Crystal	Space group	Case	Theory	Remark	Result
monoclinic gallium oxide	-	Sn–Mg complex (Sn_Ga–Mg_Ga), charge +1, spin 1/2, on the Ga site with 6 O at a mean 2.00 Å and the Ga site with 6 O at a mean 2.00 Å, about C1 symmetry	DD-PBE0 on HSE06 geometries	-	integrated spin density summed over all Ga sites -0.01 electrons; integrated spin density summed over all Mg sites 0.00 electrons; integrated spin density summed over all O sites 1.02 electrons; integrated spin density summed over all Sn sites 0.00 electrons
θ-alumina	-	interstitial La, in the lowest form on its migration path	DFT-PBEsol	a rival form or path lies close; not checked against measurements	V_rel (q = +3, EF = VBM) 25.2 Å3; relaxation volume of the defect with charge +3, electron chemical potential at the CBM 46.7 Å3
rutile tin dioxide	P42/mnm	In–F complex (In_Sn–F_O), charge +1, spin 1/2, about Cs symmetry, nucleus: In with 5 O at 2.06 to 2.29 Å and 1 F at 2.32 Å, part of the defect, 2.29 Å from the atom with the most spin	DD-PBE0 on HSE06 geometries	-	quadrupolar coupling constant CQ of ¹¹⁵In 264 MHz; N↑ − N↓ in the atom's Voronoi cell -0.005 electrons
C-substituted GaP (F-43m, P-site dopant fraction 6.25%, dopant concentration 1.5×10²¹ cm⁻³)	-	periodic array of neutral dopants, at the undoped r2SCAN lattice, no spin-orbit coupling	DFT-r2SCAN	not checked against measurements	energy of the L valley above the CBM (undoped) 0.186 eV; L-valley energy relative to the conduction band edge (doped minus undoped) -0.056 eV; height of the zone-center valley above the bottom of the conduction band in the pure host 0.485 eV
hydroxylated h-La2O3(0001) with 10.0 OH nm⁻²	-	Cl atom (bonded to La of the surface; accepting 4 H bonds from O) of reacted SiCl4 (split into Cl3Si (on O) and Cl (on La)), coverage 0.83 per nm²	HSE06 ΔSCF on r2SCAN+rVV10 geometries	not checked against measurements; one of several forms of this termination; the surface is metastable, as it has a lower form; other products may be lower; a little less sure, as it converged slowly	Cl 2p3/2 XPS chemical shift referenced to the Cl atom bonded to Si in the free SiCl4 molecule -5.72 eV
complex of one oxygen vacancy and 2 hydrogen atoms near the interface of amorphous Al2O3 with the β-Ga2O3(-201) substrate	-	3.3 Å into the β-Ga2O3 from interface 1	DFT-r2SCAN	one site in one model; its depth differs with its charge; this method missed its lab check	O–H bond length in charge state +2 0.977 angstrom; oxygen–hydrogen harmonic stretching wavenumber, charge state +2 3547 1/cm; anharmonically corrected O-H stretching frequency, q = +2 3338 1/cm; harmonic ν̃(O–D) for defect charge +2 2582 1/cm; anharmonic O–D stretching-mode wavenumber (q = +2) 2471 1/cm
abstraction reaction CH3 + Ir(Me-amd)(CO)2 → CH4 + Ir(CH3NC(CH2)NCH3)(CO)2 (gas phase)	-	Me-amd: N,N'-dimethylacetamidinate	PW6B95-D3(BJ)//ωB97X-D3(BJ)	the same calculation in ωB97M-V missed its lab check on activation energies	ΔH‡ (298 K, doublet path, vs. separated reactants) 29.5 kJ/mol
lithium and zirconium co-doped GaN, hexagonal BN-like polymorph with planarity enforced, 8.33% and 16.7% of cation sites respectively	-	stress-free, one quasi-random Ga36Zr8Li4N48 cell	HSE06 on r2SCAN+rVV10 geometries	not checked against measurements	ΔEv relative to wurtzite (anion alignment) 0.28 eV; E_CBM − E_CBM(wurtzite), aligned at the anions -0.03 eV
cubic silicon (Si)	Fd-3m	Mn on Si's site at the Lomer edge dislocation, Burgers vector 1/2⟨110⟩, line along ⟨110⟩, glide plane (001), core structure: 5/7 ring, one defect per 15.4 Å of line	DFT-r2SCAN	this method missed its lab check; may be much too strong, as the cell's other dislocations add to the shear; the crystal between the cell's cores is strongly sheared	defect–dislocation binding energy at midgap EF, q = -1 at the core and q = 0 in the bulk, positive for attraction 1.28 eV; binding energy to the dislocation in charge state 0 (positive = attractive) 1.08 eV; binding energy to the dislocation in charge state -1 (positive = attractive) 1.40 eV
wurtzite gallium nitride	-	Cd–Al complex (Cd_Ga–Al_Ga), charge 0, spin 1/2, about Cs symmetry, nucleus: Cd with 4 N at 2.14 to 2.26 Å, part of the defect, 2.26 Å from the atom with the most spin	DD-PBE0 on HSE06 geometries	-	N↑ − N↓ in the atom's Voronoi cell 0.042 electrons
gaseous Si(NsBu2)	-	name: (di-sec-butylamido)silicon	binary-encounter-Bethe (BEB) theory on G0W0 levels//ωB97X-D3(BJ)	not checked against measurements	electron collisional ionisation rate coefficient in a Maxwellian plasma with kT_e = 2 eV 1.7e-15 m³/s; electron collisional ionisation rate coefficient in a Maxwellian plasma with kT_e = 3 eV 9.3e-15 m³/s; electron collisional ionisation rate coefficient in a Maxwellian plasma with kT_e = 5 eV 4.8e-14 m³/s; electron collisional ionisation rate coefficient in a Maxwellian plasma with kT_e = 10 eV 2.2e-13 m³/s
splitting of surface-bound (CH3)2NNH2 into surface-bound CH3N(CH2)NH2 and H on the molybdenum (110) surface already carrying 2.3 ethylcyclopentadienyl ligands per square nanometer	-	1.75 nm² cell	RPBE//rev-vdW-DF2	the clean surface's cell may differ in width	transition-state energy relative to that on the clean surface, both referenced to the gas phase 2.11 eV
β-ZrF4(100) with one added ZrF4 unit	-	reaction Zr(OH)3* + F* + H2O(g) → Zr(OH)4* + HF(g) at the added Zr atom (originally bonded to 6 F), 1.54 nm² cell	RPBE//r2SCAN+rVV10	not checked against measurements	ΔE_rxn for the ligand-uptake step 0.52 eV
zinc-blende Si0.5Ge0.5	-	vacancy–P complex (Va_Si–P_Ge), an ordered alloy, net spin 2 μB at charge -1 and 1 μB at charge -2	DFT-HSE06	the spin is unsure; such barriers missed their lab check, and real ones can be far lower	Marcus barrier for electron capture in charge state -1 0.01 eV; Marcus-theory energy barrier to hole capture, initial charge -2 0.77 eV
orthorhombic IrTa	Pmma	-	RPBE	not checked against measurements; the lattice has imaginary phonons at 295 K in one or more functionals	Fermi surface area (both spin channels included) 33.7 Å⁻²; average Fermi velocity 5.01 ×10⁵ m/s; g(EF), electronic density of states per atom at the Fermi level 0.762 states/(eV atom)
a-Hf0.5Zr0.5O2/a-SiO2 stack	-	O atom (bonded to 1 Si at 1.60 Å and 1 Hf at 2.00 Å with an angle of 101°; 2.3 Å from the defect's centre; 1.4 Å into the amorphous SiO2 from the interface) at interstitial H (charge -1; 2.5 Å into the amorphous SiO2 from the interface) in a stack	HSE06 ΔSCF	atoms' shifts narrowly missed their lab check; one small model of the interface	ΔEB(O 1s) relative to the same atom in the defect-free system -0.31 eV
GaN capped with Si3N4 on its polar surfaces	-	N atom (bonded to 4 Si at 1.75 to 1.93 Å; 2.1 Å from the defect's centre; 4.2 Å into the amorphous Si3N4 from the interface at the N face (000-1) of GaN) at an N vacancy (charge +1; 4.0 Å into the amorphous Si3N4 from the interface at the N face (000-1) of GaN) in a stack	HSE06 ΔSCF	atoms' shifts narrowly missed their lab check; one small model of the interface; includes this model's interface dipole	ΔBE(N 1s) vs. the interior average of defect-free GaN 1.71 eV
the reaction Si2H6* → 2 SiH3* on Si-terminated C54-TiSi2(111) precovered with 1.7 C6H6 per nm²	-	1.82 nm² cell	optB88-vdW//rev-vdW-DF2	the same calculation in rev-vdW-DF2 missed its lab check on clean surfaces' barriers; an adsorbed state may be short-lived; it may split as it lands; the saddle is mainly another motion than the bond's breaking; further bonds break past the saddle	ETS − EIS, with the adsorbed reactant as initial state 0.29 eV
4H-silicon carbide	-	C–Si complex (C_i–Si_C), 4H polytype, charge +1, spin 1/2, on the quasi-cubic site of C, about Cs symmetry, nucleus: C with 4 Si at 1.82 to 1.87 Å, 2.7 Å from the atom with the most spin, mean of 2 alike	r2SCAN on HSE06 geometries	this charge is never the stable one; in a test radical the isotropic part was over 25% off the all-electron value	isotropic ¹³C hyperfine coupling constant 14.0 MHz; b(¹³C) (where A∥ = a + 2b) 2.04 MHz
amorphous In-Ga oxide (In:Ga = 1:5)	-	nearest metal to an H on metal at an O vacancy holding two H (charge +2)	LAK on r2SCAN geometries	such values missed their lab check; a learned potential made the glass; some sites include a lasting rearrangement of the glass	magnitude of the ⁷¹Ga quadrupole coupling constant C_Q, averaged over 9 sites where the metal is Ga 20.8 MHz; absolute ⁷¹Ga C_Q (lowest of 9 sites where that metal is Ga) 6.8 MHz; greatest absolute value of e²qQ/h (C_Q) for ⁷¹Ga among 9 such sites occupied by gallium 39.8 MHz; 1σ scatter in the magnitude of C_Q(⁷¹Ga) over 9 sites occupied by Ga 9.8 MHz; mean absolute quadrupolar coupling constant C_Q (e²qQ/h) of ⁷¹Ga over the 4 sites with 3 O and 1 H neighbours 14.7 MHz; mean absolute quadrupolar coupling constant C_Q (e²qQ/h) of ⁷¹Ga over the 5 sites with 4 O and 1 H neighbours 25.7 MHz
lone Pd adatom on pristine Ge(100) (asymmetric dimers, p(2×2) periodicity)	-	including any reaction with the surface	HSE06+D3(BJ)//r2SCAN+rVV10	the same calculation in r2SCAN+rVV10 missed its lab check; an atom lies within the surface; it reacts with the surface, and a lower structure may well be missing	energy gain on adsorption of an isolated atom, E(slab) + E(free atom) − E(adatom/slab) 3.81 eV
bare zinc-blende ZnS(110)	-	O atom (bonded to S and Zn of the surface; O-surface S 1.65 Å, O-surface Zn 1.99 Å) of reacted O3 (split into 3 × O (on S and Zn)), coverage 0.82 per nm²	r2SCAN+rVV10	other products may be lower	height h above the top non-H atom of the adsorbate-free slab -0.5 angstrom
step HCHO* → CH2* + O* on hfac-precovered Ir(111) (1.9 hfac/nm²)	-	1.61 nm² cell, hfac: hexafluoroacetylacetonate	RPBE//rev-vdW-DF2	not checked against measurements	energy change of the surface reaction, each species adsorbed on its own -0.05 eV
gaseous Ru(PF3)2	-	name: bis(trifluorophosphine)ruthenium	G0W0@ωB97X-D3(BJ)//ωB97X-D3(BJ)	not checked against measurements; a ground state's spin is unsure	electron binding energy of occupied level 7, numbered downward from the highest with degenerate levels taken together 13.5 eV; electron binding energy of occupied level 8, numbered downward from the highest with degenerate levels taken together 13.5 eV; electron binding energy of occupied level 9, numbered downward from the highest with degenerate levels taken together 15.4 eV; electron binding energy of occupied level 10, numbered downward from the highest with degenerate levels taken together 15.8 eV; electron binding energy of occupied level 11, numbered downward from the highest with degenerate levels taken together 17.0 eV; electron binding energy of occupied level 12, numbered downward from the highest with degenerate levels taken together 18.2 eV